{"compound": "AlGaAs2(100) [zincblende (110)]/ZnSnP2(110)", "method": "r2SCAN+rVV10", "remark": "not checked against measurements", "VBM of AlGaAs2 relative to ZnSnP2 [eV]": 0.04, "CBM of AlGaAs2 relative to ZnSnP2 [eV]": 0.12}
{"compound": "InSb(110)/ZnSnSb2(110)", "method": "HSE", "remark": "not checked against measurements", "VBM of InSb relative to ZnSnSb2 [eV]": -0.07, "CBM of InSb relative to ZnSnSb2 [eV]": -0.34}
{"compound": "HoN(100)/MnF2(110)", "method": "r2SCAN+rVV10 with HSE06 band edges", "remark": "4f levels left out", "VBM of HoN relative to MnF2 [eV]": 3.92, "CBM of HoN relative to MnF2 [eV]": -0.07}
{"compound": "AlAs(110)/ZnGeAs2(110), coincidence cell 4", "method": "r2SCAN+rVV10", "remark": "this method missed its lab check", "VBM of AlAs relative to ZnGeAs2 [eV]": -0.58, "CBM of AlAs relative to ZnGeAs2 [eV]": 0.50}